Computed values

## Σ41 (338)[1-10] symmetric tilt grain boundary in bcc Mo
r2SCAN results
nearest-neighbour Mo–Mo spacing (minimum): 2.46 Å